Calculated properties

TiAl3-type HfGa3 by derived from ABINIT (r2SCAN) and from the RPA on formation and cohesion (on r2SCAN's orbitals) => absolute deviation of the functional's formation energy E_f from the RPA value 0.023 eV/atom
MgPdAu4 (C2/m) by derived from our DFT code (r2SCAN) and from the RPA on formation and cohesion (on r2SCAN's orbitals) => absolute deviation of the functional's formation energy E_f from the RPA value 0.01 eV/atom